Calculated properties

## orthorhombic silver tin indium selenide (AgSnInSe3) (Cmcm, #63), (010) facet, 13.4 Å film
HISS results
remark: doubtful: it includes the strain energy of another functional's geometry
surface energy γ: 0.09 J m⁻²

## cubic intermetallic TiMnRuAl(110) (F-43m, #216), 8.4 Å film
WC results
remark: doubtful: it includes the strain energy of another functional's geometry
surface energy γ: 2.48 J m⁻²

## orthorhombic Cd5SeTe4(010) (Imm2, #44), 11.3 Å film
HSE06 hybrid DFT results
surface energy γ: 0.26 J m⁻²

## tetragonal intermetallic AgAl8(001) (I4/mmm, #139), 8.0 Å film
PET-OMAD-S (machine-learned potential) results
surface energy γ: 1.03 J m⁻²

## monoclinic lead tin sulfide (Pb3Sn2S5) (C2/m, #12), (010) facet, 8.2 Å film
r2SCAN meta-GGA results
surface energy γ: 0.18 J m⁻²

## La3Ag4Sn2Ge2 (C2/m), (110) surface, 19.4 Å film
HSEsol results
remark: doubtful: it includes the strain energy of another functional's geometry
surface energy γ: 1.19 J m⁻²

## beta-Co(111), 8.0 Å film
HSE06 hybrid DFT results
remark: doubtful: it includes the strain energy of another functional's geometry
surface energy γ: 2.32 J m⁻²
measured: Co (Fm-3m): mean surface energy 2.282 J/m² (high temperature, near melting point)

## monoclinic niobium selenide (Nb2Se) (C2/m, #12), (100) facet, 13.9 Å film
r²SCAN+SOC results
remark: doubtful: it includes the strain energy of another functional's geometry
surface energy γ: 0.97 J m⁻²

## hexagonal intermetallic Ni3Fe(0001) (P6_3/mmc, #194), 8.0 Å film
SevenNet-0 (machine-learned potential) results
surface energy γ: 1.67 J m⁻²

## Sc2ZrO (P63/mmc), (10-10) surface, 13.6 Å film
vdW-DF3-opt1 results
remark: doubtful: it includes the strain energy of another functional's geometry
surface energy γ: 1.80 J m⁻²

## Mg2ZnS2Se (Cmc21), (100) surface, 6.0 Å film
TM results
remark: doubtful: it includes the strain energy of another functional's geometry
surface energy γ: 0.68 J m⁻²

## CuZnBi (F-43m), (110) surface, 6.6 Å film
HSE06 hybrid DFT results
remark: doubtful: it includes the strain energy of another functional's geometry
surface energy γ: 0.51 J m⁻²

## chalcopyrite ZnSnN2 (I-42d), (110) surface, 8.4 Å film
r²SCAN+SOC results
surface energy γ: 1.70 J m⁻²

## orthorhombic Ga3Al2P3Sb2(100) (Imm2, #44), 6.1 Å film
SevenNet-0 (machine-learned potential) results
surface energy γ: 0.55 J m⁻²

## D022 NbAl3(100), 9.6 Å film
TM results
remark: doubtful: it includes the strain energy of another functional's geometry
surface energy γ: 2.40 J m⁻²

## NbNi3 (P63/mmc), (0001) surface, 8.5 Å film
r²SCAN+rVV10 results
surface energy γ: 2.62 J m⁻²

## Ag8Ga (I4/mmm), (110) surface, 12.1 Å film
SevenNet-l3i5 (machine-learned potential) results
surface energy γ: 0.85 J m⁻²

## orthorhombic intermetallic CrRh(100) (Cmmm, #65), 11.4 Å film
DFT (PBEsol) results
surface energy γ: 3.10 J m⁻²

## hexagonal intermetallic Sc3Ir2In3(10-10) (P-62m, #189), 12.8 Å film
r²SCAN+D3(BJ)-ATM+SOC results
remark: doubtful: it includes the strain energy of another functional's geometry
surface energy γ: 1.84 J m⁻²

## monoclinic intermetallic La2PtGa(100) (P2_1/m, #11), 11.4 Å film
HSE06 hybrid DFT results
remark: doubtful: it includes the strain energy of another functional's geometry
surface energy γ: 0.88 J m⁻²

## monoclinic barium lanthanum oxide (Ba3LaO4) (C2/m, #12), (010) facet, 7.5 Å film
r2SCAN meta-GGA results
surface energy γ: 0.73 J m⁻²

## tetragonal CaGa2SiN4(100) (I-42m, #121), 12.3 Å film
HSE06 hybrid DFT results
surface energy γ: 2.36 J m⁻²

## triclinic intermetallic Ti2TaNb3(010) (P-1, #2), 10.7 Å film
HSE06 hybrid DFT results
remark: doubtful: it includes the strain energy of another functional's geometry
surface energy γ: 2.37 J m⁻²

## RhCoZnAl (F-43m), (110) surface, 4.1 Å film
DFT (PBEsol) results
surface energy γ: 2.17 J m⁻²